[DFT (PBEsol)] SrTiO₃ (perovskite), (111) film clamped to the lattice of SrVO3, space group P-1, pseudocubic axes a ≤ b ≤ c, single domain at 0 K and fixed strain (remark: the same calculation in r2SCAN+rVV10 missed its lab check; omits the quantum motion that keeps real SrTiO3 non-polar): relative permittivity normal to the film between −1 and +1 MV/cm = 248, electric-field-induced polarisation normal to the film plane at 1 MV/cm = 21.90 μC/cm2, capacitive energy density at 1 MV/cm (E ⊥ film plane) = 7.33 J/cm³
[DFT-LDA] Be-doped rock-salt MgO (4 Be replacing Mg in 16 formula units), one quasi-random cell, (111) film clamped to the lattice of TiN, space group P1, pseudocubic axes a ≤ b ≤ c, single domain at 0 K and fixed strain (remark: not checked against measurements; for one orientation of the dopants; r2SCAN+rVV10 misses the rise in permittivity seen in real (Be,Mg)O films): relative permittivity normal to the film between −1 and +1 MV/cm = 9.36, electric-field-induced polarisation normal to the film plane at 1 MV/cm = 0.74 μC/cm2, capacitive energy density at 1 MV/cm (E ⊥ film plane) = 0.37 J/cm³
[DFT (PBEsol)] BaTiO₃ (perovskite), (001) film at -1% biaxial strain, space group Cm, pseudocubic axes a ≤ b, single domain at 0 K and fixed strain (remark: the same calculation in r2SCAN+rVV10 missed its lab check; functionals give different space groups; the cell is polar, so this may be a frozen ferroelectric's response): relative permittivity normal to the film between −1 and +1 MV/cm = 32.4, induced out-of-plane polarisation at a field of 1 MV/cm, in the stiffer sense = 2.64 μC/cm2, energy density ∫E dP on charging to 1 MV/cm in the stiffer of the two out-of-plane directions = 1.29 J/cm³
[DFT-LDA] SrTiO₃-based perovskite alloy with 1 Zn on the Ti sublattice and 2 La on the Sr sublattice per 8 formula units, lowest-energy configuration found, zero stress, space group P1, pseudocubic axes a ≤ b ≤ c, single-domain response at 0 K and constant strain (remark: the same calculation in r2SCAN+rVV10 missed its lab check; the cell is polar, so this may be a frozen ferroelectric's response; omits the quantum motion that keeps real SrTiO3 non-polar): differential permittivity along b averaged over fields from −1 to +1 MV/cm = 151, field-induced polarization at 1 MV/cm along the b axis, for the stiffer field polarity = 9.80 μC/cm2, energy-storage density W at E = 1 MV/cm (E ∥ b, stiffer polarity) = 4.22 J/cm³, b-axis polarization induced by a 1 MV/cm field of the softer polarity = 16.76 μC/cm2, b-axis energy storage density (ESD) at 1 MV/cm in the softer sense = 7.59 J/cm³
[DFT-LDA] BaSnO₃ (perovskite), (110) film at +2% biaxial strain, space group Ibam, pseudocubic axes a ≤ b, single domain at 0 K and fixed strain (remark: not checked against measurements; the gap is narrow, which makes responses unsure): relative permittivity normal to the film between −1 and +1 MV/cm = 19.2, electric-field-induced polarisation normal to the film plane at 1 MV/cm = 1.61 μC/cm2, capacitive energy density at 1 MV/cm (E ⊥ film plane) = 0.80 J/cm³
[DFT (PBEsol)] perovskite SmAlO3, stress-free, space group Pnma, pseudocubic axes a ≤ b ≤ c, single domain at 0 K and fixed strain (remark: not checked against measurements): c-axis relative permittivity between −1 and +1 MV/cm = 19.6, field-induced polarization at 1 MV/cm along the c axis = 1.64 μC/cm2, energy storage density at 1 MV/cm along c = 0.82 J/cm³
[DFT (PBEsol)] Lu-substituted rutile TiO₂ (8-f.u. supercell, 2 Lu_Ti, 1 oxygen vacancy), single-domain Imm2 phase, lowest-energy configuration sampled, clamped at its stress-free lattice, 0 K, parent rutile axes ordered a ≤ b (remark: the same calculation in r2SCAN+rVV10 missed its lab check; undoped rutile TiO2 comes out much too soft): c-axis relative permittivity between −1 and +1 MV/cm = 39.5, field-induced polarization at 1 MV/cm along the c axis = 3.41 μC/cm2, energy storage density at 1 MV/cm along c = 1.69 J/cm³
[r2SCAN+rVV10 with PBEsol's Born charges and ε∞] SrTiO₃ (perovskite, 8 f.u.) with 1 Bi-for-Sr and 1 Li-for-Sr substitutions, lowest arrangement found, stress-free, space group P4mm, pseudocubic axes a ≤ b ≤ c, single domain at 0 K and fixed strain (remark: this method missed its lab check; the cell is polar, so this may be a frozen ferroelectric's response; omits the quantum motion that keeps real SrTiO3 non-polar): differential permittivity along b averaged over fields from −1 to +1 MV/cm = 91.2, b-axis polarization induced by an electric field of 1 MV/cm = 7.99 μC/cm2, energy storage density at 1 MV/cm along b = 3.84 J/cm³
[DFT (PBEsol)] rutile TiO₂ supercell (8 formula units) with 6 Zr substituting for Ti, fixed-strain, single-domain calculation at 0 K on one stress-free quasirandom Cm structure, a ≤ b in the ideal rutile basis (remark: the same calculation in r2SCAN+rVV10 missed its lab check; the cell is polar, so this may be a frozen ferroelectric's response; undoped rutile TiO2 comes out much too soft): differential permittivity along b averaged over fields from −1 to +1 MV/cm = 50.7, field-induced polarization at 1 MV/cm along the b axis, for the stiffer field polarity = 4.36 μC/cm2, energy-storage density W at E = 1 MV/cm (E ∥ b, stiffer polarity) = 2.15 J/cm³, b-axis polarization induced by a 1 MV/cm field of the softer polarity = 4.45 μC/cm2, b-axis energy storage density (ESD) at 1 MV/cm in the softer sense = 2.22 J/cm³
[DFT (PBEsol)] Ruddlesden-Popper phase Ca₃Zr₂O₇, (001) film at -2% biaxial strain, space group Cmc21, the ideal Ruddlesden-Popper cell's axes a ≤ b, single domain at 0 K and fixed strain (remark: not checked against measurements): relative permittivity normal to the film between −1 and +1 MV/cm = 30.3, electric-field-induced polarisation normal to the film plane at 1 MV/cm = 2.59 μC/cm2, capacitive energy density at 1 MV/cm (E ⊥ film plane) = 1.30 J/cm³
[r2SCAN+rVV10 with PBEsol's Born charges and ε∞] perovskite SrTiO₃ with 1 Ti replaced by Hf in a supercell of 8 formula units, stress-free, space group R3, pseudocubic axes a ≤ b ≤ c, single domain at 0 K and fixed strain (remark: this method missed its lab check; seems to include a switch that may be irreversible; the cell is polar, so this may be a frozen ferroelectric's response; omits the quantum motion that keeps real SrTiO3 non-polar): c-axis relative permittivity between −1 and +1 MV/cm = 225, electric polarisation induced by a 1 MV/cm field in the less polarisable sense of the c axis = 6.79 μC/cm2, capacitive energy density on charging to 1 MV/cm along +c or −c, whichever is dielectrically stiffer = 3.02 J/cm³, P(1 MV/cm) − P(0) along c in the softer sense = 32.78 μC/cm2, c-axis energy storage density (ESD) at 1 MV/cm for the softer polarity = 3.63 J/cm³
[DFT-LDA] perovskite BaTiO₃ with 2 Ti replaced by Zr in a supercell of 8 formula units, one quasi-random cell, stress-free, space group Cm, pseudocubic axes a ≤ b ≤ c, single domain at 0 K and fixed strain (remark: the same calculation in r2SCAN+rVV10 missed its lab check; seems to include a switch that may be irreversible; the cell is polar, so this may be a frozen ferroelectric's response): differential permittivity along b averaged over fields from −1 to +1 MV/cm = 176, field-induced polarization at 1 MV/cm along the b axis, for the stiffer field polarity = 4.57 μC/cm2, energy-storage density W at E = 1 MV/cm (E ∥ b, stiffer polarity) = 2.19 J/cm³, b-axis polarization induced by a 1 MV/cm field of the softer polarity = 26.44 μC/cm2, b-axis energy storage density (ESD) at 1 MV/cm in the softer sense = 3.32 J/cm³
[r2SCAN+rVV10 with PBEsol's Born charges and ε∞] perovskite BaTiO3 with 1 Ba for Ti and 1 O vacancy in 8 formula units, lowest arrangement found, stress-free, space group Cm, pseudocubic axes a ≤ b ≤ c, single domain at 0 K and fixed strain (remark: this method missed its lab check; seems to include a switch that may be irreversible; the cell is polar, so this may be a frozen ferroelectric's response): differential permittivity along b averaged over fields from −1 to +1 MV/cm = 71.3, field-induced polarization at 1 MV/cm along the b axis, for the stiffer field polarity = 4.55 μC/cm2, energy-storage density W at E = 1 MV/cm (E ∥ b, stiffer polarity) = 2.19 J/cm³, b-axis polarization induced by a 1 MV/cm field of the softer polarity = 7.90 μC/cm2, b-axis energy storage density (ESD) at 1 MV/cm in the softer sense = 2.76 J/cm³
[DFT-LDA] rutile TiO2 with 3 Ce for Ti in 8 formula units, one quasi-random cell, stress-free, space group C2, the ideal rutile cell's axes a ≤ b, single domain at 0 K and fixed strain (remark: the same calculation in r2SCAN+rVV10 missed its lab check; the cell is polar, so this may be a frozen ferroelectric's response; undoped rutile TiO2 comes out much too soft): c-axis relative permittivity between −1 and +1 MV/cm = 49.5, field-induced polarization at 1 MV/cm along the c axis = 4.30 μC/cm2, energy storage density at 1 MV/cm along c = 2.15 J/cm³
[r2SCAN+rVV10 with PBEsol's Born charges and ε∞] LaScO₃ (perovskite), (110)-oriented film under +2% biaxial strain, Pnma phase, pseudocubic axes with a ≤ b, single domain, constant strain, T = 0 K (remark: not checked against measurements): relative permittivity normal to the film between −1 and +1 MV/cm = 30.9, electric-field-induced polarisation normal to the film plane at 1 MV/cm = 2.65 μC/cm2, capacitive energy density at 1 MV/cm (E ⊥ film plane) = 1.32 J/cm³
[r2SCAN+rVV10 with PBEsol's Born charges and ε∞] perovskite BaTiO3 with 1 Ga for Ti and 1 Nb for Ti in 8 formula units, lowest arrangement found, stress-free, space group Cm, pseudocubic axes a ≤ b ≤ c, single domain at 0 K and fixed strain (remark: this method missed its lab check; seems to include a switch that may be irreversible; the cell is polar, so this may be a frozen ferroelectric's response): differential permittivity along b averaged over fields from −1 to +1 MV/cm = 123, field-induced polarization at 1 MV/cm along the b axis, for the stiffer field polarity = 5.39 μC/cm2, energy-storage density W at E = 1 MV/cm (E ∥ b, stiffer polarity) = 2.50 J/cm³, b-axis polarization induced by a 1 MV/cm field of the softer polarity = 16.20 μC/cm2, b-axis energy storage density (ESD) at 1 MV/cm in the softer sense = 6.07 J/cm³
[DFT (PBEsol)] perovskite SrTiO₃ with 1 Ti replaced by Zr in a supercell of 4 formula units, (001) film biaxially strained by 0%, space group P1, axes a_pc ≤ b_pc, single-domain state at 0 K, mechanically clamped (remark: the same calculation in r2SCAN+rVV10 missed its lab check; for one orientation of the dopants; the cell is polar, so this may be a frozen ferroelectric's response; omits the quantum motion that keeps real SrTiO3 non-polar): relative permittivity normal to the film between −1 and +1 MV/cm = 52.1, induced out-of-plane polarisation at a field of 1 MV/cm, in the stiffer sense = 4.15 μC/cm2, energy density ∫E dP on charging to 1 MV/cm in the stiffer of the two out-of-plane directions = 2.03 J/cm³
[r2SCAN+rVV10 with PBEsol's Born charges and ε∞] rutile-structured TiO₂ with 1 aluminum substituted for titanium and 1 interstitially incorporated hydrogen per 8 formula units, lowest-energy ordering identified, epitaxial (110) film strained biaxially by -2%, P1, parent rutile axes with a ≤ b, single-domain state at T = 0 K, strain held fixed (remark: this method missed its lab check; the cell is polar, so this may be a frozen ferroelectric's response; undoped rutile TiO2 comes out much too soft): relative permittivity normal to the film between −1 and +1 MV/cm = 64.1, induced out-of-plane polarisation at a field of 1 MV/cm, in the stiffer sense = 4.67 μC/cm2, energy density ∫E dP on charging to 1 MV/cm in the stiffer of the two out-of-plane directions = 2.24 J/cm³
[DFT (PBEsol)] Ruddlesden-Popper Ba3Hf2O7, (001) film at 0% biaxial strain, space group I4/mmm, the ideal Ruddlesden-Popper cell's axes a ≤ b, single domain at 0 K and fixed strain (remark: not checked against measurements): relative permittivity normal to the film between −1 and +1 MV/cm = 23.3, electric-field-induced polarisation normal to the film plane at 1 MV/cm = 1.97 μC/cm2, capacitive energy density at 1 MV/cm (E ⊥ film plane) = 0.99 J/cm³
[DFT (PBEsol)] SrTiO₃-based perovskite alloy with 1 La on the Sr sublattice and 1 Al on the Ti sublattice per 4 formula units, lowest-energy configuration sampled, (001) thin film at -2% biaxial epitaxial strain, space group P2, a ≤ b in pseudocubic notation, monodomain at 0 K and constant strain (remark: the same calculation in r2SCAN+rVV10 missed its lab check; for one orientation of the dopants; omits the quantum motion that keeps real SrTiO3 non-polar): relative permittivity normal to the film between −1 and +1 MV/cm = 85.3, induced out-of-plane polarisation at a field of 1 MV/cm, in the stiffer sense = 7.33 μC/cm2, energy density ∫E dP on charging to 1 MV/cm in the stiffer of the two out-of-plane directions = 3.47 J/cm³
[DFT (PBEsol)] TiO₂ anatase, +1% biaxially strained (112) film, C2/c structure, axes as in the parent anatase cell, a ≤ b, single-domain fixed-strain response at 0 K (remark: the same calculation in r2SCAN+rVV10 missed its lab check): relative permittivity normal to the film between −1 and +1 MV/cm = 53.4, electric-field-induced polarisation normal to the film plane at 1 MV/cm = 4.64 μC/cm2, capacitive energy density at 1 MV/cm (E ⊥ film plane) = 2.32 J/cm³
[DFT-LDA] Sr-substituted rutile TiO₂ (8-f.u. supercell, 1 Sr_Ti, 1 oxygen vacancy), lowest-energy ordering found, stress-free Cm structure, ideal rutile setting with a ≤ b, clamped single-domain response at 0 K (remark: the same calculation in r2SCAN+rVV10 missed its lab check; the cell is polar, so this may be a frozen ferroelectric's response; its symmetry isn't settled; undoped rutile TiO2 comes out much too soft): differential permittivity along b averaged over fields from −1 to +1 MV/cm = 30.4, field-induced polarization at 1 MV/cm along the b axis, for the stiffer field polarity = 2.50 μC/cm2, energy-storage density W at E = 1 MV/cm (E ∥ b, stiffer polarity) = 1.03 J/cm³, b-axis polarization induced by a 1 MV/cm field of the softer polarity = 2.71 μC/cm2, b-axis energy storage density (ESD) at 1 MV/cm in the softer sense = 1.11 J/cm³
[DFT (PBEsol)] perovskite CaTiO₃ with 7 Ti replaced by Hf in a supercell of 8 formula units, single stress-free SQS, space group P1̄, pseudocubic axes a ≤ b ≤ c, single-domain response at 0 K and constant strain (remark: not checked against measurements; r2SCAN+rVV10 overestimates undoped CaTiO3's permittivity): secant permittivity along a between ±1 MV/cm = 57.4, electric-field-induced polarisation in the a direction at 1 MV/cm = 5.00 μC/cm2, stored energy density at 1 MV/cm along a = 2.46 J/cm³
[r2SCAN+rVV10 with PBEsol's Born charges and ε∞] anatase TiO₂:Al,Mo (2 Al and 1 Mo at Ti sites, 8-formula-unit cell), stress-free monoclinic cell (Cm), most stable ordering examined, axes of the anatase prototype with a ≤ b, constant-strain values for one domain at 0 K (remark: this method missed its lab check): differential permittivity along b averaged over fields from −1 to +1 MV/cm = 38.5, field-induced polarization at 1 MV/cm along the b axis, for the stiffer field polarity = 3.32 μC/cm2, energy-storage density W at E = 1 MV/cm (E ∥ b, stiffer polarity) = 1.64 J/cm³, b-axis polarization induced by a 1 MV/cm field of the softer polarity = 3.33 μC/cm2, b-axis energy storage density (ESD) at 1 MV/cm in the softer sense = 1.65 J/cm³
[DFT-LDA] Y-substituted rutile TiO₂ (8-f.u. supercell, 2 Y_Ti, 1 oxygen vacancy), coherent (110) epitaxy on IrO₂, most stable of the configurations tested, P1, ideal rutile setting with a ≤ b, single-domain state at 0 K, strain held fixed (remark: the same calculation in r2SCAN+rVV10 missed its lab check; the rutile cell is partly reconstructed; functionals disagree on how polar it is; for one orientation of the dopants; the cell is polar, so this may be a frozen ferroelectric's response; undoped rutile TiO2 comes out much too soft): relative permittivity normal to the film between −1 and +1 MV/cm = 17.1, electric-field-induced polarisation normal to the film plane at 1 MV/cm = 1.42 μC/cm2, capacitive energy density at 1 MV/cm (E ⊥ film plane) = 0.71 J/cm³
[DFT-LDA] CaZrO₃ (perovskite), pseudomorphic (001) layer, in-plane strain ε_xx = ε_yy = -1%, P21/m, pseudocubic axes b ≥ a, one domain, constant-strain conditions at 0 K (remark: not checked against measurements): relative permittivity normal to the film between −1 and +1 MV/cm = 29.3, electric-field-induced polarisation normal to the film plane at 1 MV/cm = 2.50 μC/cm2, capacitive energy density at 1 MV/cm (E ⊥ film plane) = 1.25 J/cm³
[r2SCAN+rVV10 with PBEsol's Born charges and ε∞] NdLuO₃ (perovskite), SG Pnma, relaxed to σ_ij = 0, pseudocubic a ≤ b ≤ c, one domain, 0 K, fixed strain (remark: not checked against measurements): c-axis relative permittivity between −1 and +1 MV/cm = 27.8, field-induced polarization at 1 MV/cm along the c axis = 2.37 μC/cm2, energy storage density at 1 MV/cm along c = 1.19 J/cm³
[r2SCAN+rVV10 with PBEsol's Born charges and ε∞] rutile-type TiO₂ with 2 In and 2 Ta substituted on the Ti sublattice per 8-formula-unit cell, lowest arrangement found, stress-free, space group Ima2, the ideal rutile cell's axes a ≤ b, single domain at 0 K and fixed strain (remark: this method missed its lab check; undoped rutile TiO2 comes out much too soft): differential permittivity along b averaged over fields from −1 to +1 MV/cm = 96.4, b-axis polarization induced by an electric field of 1 MV/cm = 8.45 μC/cm2, energy storage density at 1 MV/cm along b = 3.99 J/cm³
[r2SCAN+rVV10 with PBEsol's Born charges and ε∞] rutile TiO₂ with 3 substitutional Ga_Ti and 1 interstitial Ga in 12 formula units, minimum-energy configuration among those tried, relaxed to σ = 0, SG P1, ideal rutile axes a ≤ b, one domain, 0 K, constant strain (remark: this method missed its lab check; the rutile cell can't hold a distortion that may lower it; undoped rutile TiO2 comes out much too soft): c-axis relative permittivity between −1 and +1 MV/cm = 78.7, electric polarisation induced by a 1 MV/cm field in the less polarisable sense of the c axis = 6.74 μC/cm2, capacitive energy density on charging to 1 MV/cm along +c or −c, whichever is dielectrically stiffer = 3.28 J/cm³, P(1 MV/cm) − P(0) along c in the softer sense = 7.01 μC/cm2, c-axis energy storage density (ESD) at 1 MV/cm for the softer polarity = 3.48 J/cm³
[DFT (PBEsol)] perovskite SrTiO₃ with 4 Sr replaced by Ca in a supercell of 8 formula units, one quasi-random cell, (001) film at -1% biaxial strain, space group Pm, pseudocubic axes a ≤ b, single domain at 0 K and fixed strain (remark: the same calculation in r2SCAN+rVV10 missed its lab check; the perovskite cell's tilts and polarity may come from its cation order; for one orientation of the dopants; the cell is polar, so this may be a frozen ferroelectric's response; omits the quantum motion that keeps real SrTiO3 non-polar): relative permittivity normal to the film between −1 and +1 MV/cm = 64.7, induced out-of-plane polarisation at a field of 1 MV/cm, in the stiffer sense = 4.53 μC/cm2, energy density ∫E dP on charging to 1 MV/cm in the stiffer of the two out-of-plane directions = 2.18 J/cm³
[DFT-LDA] perovskite SrTiO₃ with 1 Ti replaced by Hf in a supercell of 4 formula units, (001) epilayer lattice-locked to SrRuO₃, P1 symmetry, pseudocubic axes ordered a ≤ b, one domain, strain held constant at 0 K (remark: the same calculation in r2SCAN+rVV10 missed its lab check; functionals give different space groups; for one orientation of the dopants; the cell is polar, so this may be a frozen ferroelectric's response; omits the quantum motion that keeps real SrTiO3 non-polar): relative permittivity normal to the film between −1 and +1 MV/cm = 52.6, induced out-of-plane polarisation at a field of 1 MV/cm, in the stiffer sense = 3.81 μC/cm2, energy density ∫E dP on charging to 1 MV/cm in the stiffer of the two out-of-plane directions = 1.85 J/cm³
[r2SCAN+rVV10 with PBEsol's Born charges and ε∞] anatase cell of 8 TiO₂ units in which scandium replaces 2 of the titanium atoms and 1 oxygen atom is missing, lowest-energy configuration in the search, zero-stress geometry, symmetry P1, a ≤ b along the parent anatase axes, single-domain crystal at constant strain, 0 K (remark: this method missed its lab check; the anatase cell is probably only metastable; the anatase cell is partly reconstructed): differential permittivity along b averaged over fields from −1 to +1 MV/cm = 25.7, field-induced polarization at 1 MV/cm along the b axis, for the stiffer field polarity = 2.17 μC/cm2, energy-storage density W at E = 1 MV/cm (E ∥ b, stiffer polarity) = 1.08 J/cm³, b-axis polarization induced by a 1 MV/cm field of the softer polarity = 2.21 μC/cm2, b-axis energy storage density (ESD) at 1 MV/cm in the softer sense = 1.10 J/cm³